Calculated properties

## reaction Sc(Me-amd)(Cp)* → Sc(Me-amd)* + (Cp)* on Sc/Si-terminated ScSi(010) (axes c < a < b), Me-amd: N,N'-dimethylacetamidinate
harmonic transition-state theory on r2SCAN+rVV10//rev-vdW-DF2 results
remark: the same calculation in rev-vdW-DF2 missed its lab check on barriers
log₁₀ of the forward rate constant kf (s⁻¹) at 200 °C: -4.5
log₁₀ of the forward rate constant kf (s⁻¹) at 300 °C: -1.5
log₁₀ of the forward rate constant kf (s⁻¹) at 400 °C: 0.7
log10 of the reverse rate constant in s⁻¹ at 300 °C, per site at unit coverages: 8.6

## baddeleyite (ZrO2), palladium dopant on a zirconium site, charge +1, spin 1/2, about C1 symmetry, nucleus: Zr with 7 O at 2.03 to 2.39 Å, 2.39 Å from the atom with the most spin
PBEsol on HSE06 geometries results
remark: hardly checked against measurements for such a metal; a lower, rearranged state exists; the isotropic part lacks core polarization
⁹¹Zr dipolar hyperfine term T (A∥ = a_iso + 2T): 0.27 MHz

## a bilayer of GaSe-type GaInSe2 (Se-In-Ga-Se from the bottom) on GaSe-type GaInSe2 (Se-Ga-In-Se from the bottom) in AbbA BccB stacking, sites lettered from the bottom, anions in capitals
rev-vdW-DF2 results
remark: not checked against measurements
valence-band maximum (VBM) vs. vacuum above the slab: -5.684 eV
conduction band minimum relative to the top vacuum level: -4.727 eV

## CH3CH2OH(ads) → CH3CHOH(ads) + H(ads) on Ru(0001) with 1.3 nm⁻² of preadsorbed 2,4-dimethylpentadienyl, 1.59 nm² cell, dmpd: 2,4-dimethylpentadienyl
harmonic transition-state theory on optB88-vdW//rev-vdW-DF2 results
remark: the same calculation in rev-vdW-DF2 missed its lab check on clean surfaces' barriers
log₁₀ of the forward rate constant kf (s⁻¹) at 200 °C: 5.5
log₁₀ of the forward rate constant kf (s⁻¹) at 300 °C: 6.7
log₁₀ of the forward rate constant kf (s⁻¹) at 400 °C: 7.5
log10 of the reverse rate constant in s⁻¹ at 300 °C, per site at unit coverages: 6.2

## C2H2* → 2 CH* reaction on the mixed aluminum/cobalt-terminated CoAl(110) carrying 4.4 AlCl nm⁻², 0.91 nm² cell
harmonic transition-state theory on rev-vdW-DF2 results
remark: this method missed its lab check on clean surfaces' barriers; the barrier may be too high, as the path starts above the reactants' lowest state; any barrier to entering the layer is left out
log10 of the reactive sticking probability at 300 °C, assuming no blocking by the layer: 0.0

## a-Y2Si2O7, reaction Si-O + NH3 → Si-NH2 + H-O of one molecule with one Si-O bond, at one 1.65 Å bond picked for a low product, with the attacked Si bonded to 4 O, and the leaving O to 1 Si and 2 Y at angles of 92° and 122° to the bond
r2SCAN on r2SCAN+rVV10 geometries results
remark: not checked against measurements; a learned potential made the glass; other bonds change too; the search is unsure in glasses with a metal
energy of the pre-reaction complex relative to the gas-phase molecule and the bare glass: 1.50 eV

## bare Rh(111) surface, band of the symmetric Rh-O stretch of OH bonded to three Rh (one mode per cell) at the reacting site after the step H2O → OH* + H* (H2O dissociates at a bond to H), 1.0 nm² cell
rev-vdW-DF2 results
remark: not checked against measurements; the product may have lower forms
IIR per cell (E ⊥ surface): 2.1 km/mol

## OH-functionalized amorphous SiO2 (4.1 groups/nm²), reaction O-H* + O-Sn(OMe)3* → (O)2Sn(OMe)2* + MeOH (later ligand exchange; following O-H* + Sn(OMe)4 → O-Sn(OMe)3* + MeOH; the grafted Sn is bonded to one O and one OH of the surface), 1.45 nm² cell
r2SCAN+rVV10 results
remark: one patch of a glass that a learned potential made
E_HOMO − E_vac of the slab before the reaction step: -6.83 eV
E_LUMO of the slab vs. vacuum (before the step): -2.39 eV
Δμ⊥ per cell (TS minus unreacted surface, positive toward vacuum): 0.14 e Å